DFT results

Formula & Symmetry & Method & Largest atomic moment [μB] & Magnetisation [T] & Lead of parallel spins over the best other order [meV per magnetic atom] \\
\hline
Mg$_{6}$ZnMnO$_{8}$ & #123 & r2SCAN+U & 4.14 & 0.00 & -55 \\